Simulation summary

With HSE06, we obtain for the (001) surface of intermetallic FeAl5 [#51] (13.9-Å-thick slab) a work function φ of 4.37 eV.
With HSE06, we obtain for a (100)-oriented film of intermetallic Co2Pd2Ni5 (thickness ≈ 10 Å, indices referred to the ordered cell) (remark: doubtful) a work function φ of 4.17 eV.
Calculations on the (010) surface of intermetallic Co4PdNi [#38] (7.6-Å-thick slab) with HSE06 yield a density of states within about 0.2 eV of the Fermi energy of 0.242 states/eV per atom, a spin polarization near E_F of 1.34 % and a maximum spin magnetic moment on a single atom of 2.293 μB.
With PET-OMat-S (machine-learned potential), we obtain for the Ni_Ir defect (next to 12 Ir) in intermetallic RuIr7 [#225] (substitution level 1/28) a ΔE_sub of 0.10 eV.
With r2SCAN, we obtain for intermetallic SrCa2Zn2Ga2 [#166] a density of states within about 0.2 eV of the Fermi energy of 0.347 states/eV per atom.
Calculations on the (10-10) surface of intermetallic Hf3PdNi2Al3 [#189] (12.0-Å-thick slab) with r²SCAN+rVV10 yield a calculated E_g of 0.00 eV.
Calculations on a neutral O interstitial in Nb2W2S7Te [P3m1] (36-atom cell) with HSE12s yield a density of states within about 0.4 eV of the Fermi energy of 0.299 states/eV per atom.
Calculations on ZrV3Mo2Ge4 (zirconium vanadium molybdenum germanide) [#38] with LAK (remark: doubtful: it includes the strain energy of another functional's geometry) yield an enthalpy of mixing ΔH_mix from the P4/mbm end members V2MoGe2 and Zr2MoGe2 of 50.83 meV/atom.
With PET-MAD-S 1.6 (machine-learned potential), we obtain for Hg2SiTe4 [#121] a formation energy per atom of -0.16 eV/atom.
With HSE06, we obtain for the (11-20) surface of GeHfO3 [#160] (11.5-Å-thick slab) a mean nearest-neighbour (NN) spacing of 1.895 Å, a z_max − z_min of the slab's atomic positions of 13.03 Å and a closest atom–atom distance of 1.790 Å.
With MACE-MPA-0 (machine-learned potential), we obtain for intermetallic SrCaAuAg [#216] a wavenumber of the lowest-lying optical phonon at the Brillouin zone centre (negative if imaginary) of 41.43 cm-1.
With PBEsol+DMFT, we obtain for Ba2Nb5O9 (barium niobium oxide) [#123] a largest screened d-shell local moment in the paramagnetic phase of 0.137 μB and a largest instantaneous d-shell magnetic moment of 1.551 μB.
With HSE06, we obtain for the (101) surface of intermetallic Rh5AgIn4 [#123] (9.4-Å-thick slab) a work function φ of 3.84 eV.
With PBEsol, we obtain for the (10-10) surface of intermetallic ScAuSn [#186] (7.8-Å-thick slab) a density of states within about 0.2 eV of the Fermi energy of 0.681 states/eV per atom.
Calculations on the Sc_Pd^{0} defect in ScPdP (scandium palladium phosphide) [#157] (supercell size: 27 atoms) with HSE06 yield a density of states within about 0.4 eV of the Fermi energy of 0.301 states/eV per atom.
Calculations on the (100) surface of intermetallic MoPt4 [#87] (12.4-Å-thick slab) with r2SCAN yield a mean nearest-neighbour (NN) spacing of 2.681 Å, a z_max − z_min of the slab's atomic positions of 11.57 Å and a closest atom–atom distance of 2.633 Å.
Calculations on the Va_B^{0} defect in Mg2Pt6B (magnesium platinum boride) [#225] (relative to the pure elements, supercell of 36 atoms) with HSE06 (remark: doubtful: it includes the strain energy of another functional's geometry) yield an energy of formation of 2.35 eV.
Calculations on Cu2CdSiSSe3 [#8] with r2SCAN yield a m_h* (harmonic average over directions) of 0.387 mₑ.
Calculations on the Sb_Ge defect (next to 5 Ge, 2 Nb and 3 Ti) in TiNb2Ge6 (titanium niobium germanide) [#21] (substitution level 1/24) with r2SCAN yield a density of states within about 0.4 eV of the Fermi energy of 0.330 states/eV per atom.
Calculations on Ga4AlN2As3 [#8] with mBEEF yield a density of states within about 0.4 eV of the Fermi energy of 0.089 states/eV per atom.
Calculations on the (001) surface of intermetallic RuRh2 [#139] (22.7-Å-thick slab) with r2SCAN yield a density of states within about 0.2 eV of the Fermi energy of 1.021 states/eV per atom.
Calculations on the Lu_Sc defect in K2ScRuO6 (potassium scandium ruthenium oxide) [#225] (substitution level 1/4) with rev-vdW-DF2 yield a density of states within about 0.4 eV of the Fermi energy of 0.402 states/eV per atom.
Calculations on BaGaGeSb3 [#11] with PBEsol (remark: doubtful: it relaxed to a cell whose proportions differ from the given one's by over 8%) yield a density of states within about 0.4 eV of the Fermi energy of 0.256 states/eV per atom.
With HSE06, we obtain for RbNbI6 (rubidium niobium iodide) [#148] a calculated E_g of 1.23 eV.